Computed values

TiNbRu4Al2 (space group R-3m, No. 166), Al-site Zn (Zn_Al), site fraction 1/8 by r2SCAN+D3(BJ)+SOC (remark: doubtful: it includes the strain energy of another functional's geometry) -> substitution energy E_sub 1.9 eV
Au4Al (space group R-3m, No. 166), Al-site Ga (Ga_Al), site fraction 1/7 by PET-MAD-S 1.6 (machine-learned potential) -> substitution energy E_sub 0.6 eV
CuSn3O4 (space group P4mm, No. 99), Sn-site Ag (Ag_Sn) (site 3 of 3), site fraction 1/12 by DFT (LDA) (remark: doubtful: it includes the strain energy of another functional's geometry) -> substitution energy E_sub 2.6 eV
TaNbC2 (space group R-3m), Cr substituting for Nb, 1 in 7 by DFT (LDA) -> substitution energy E_sub 2.0 eV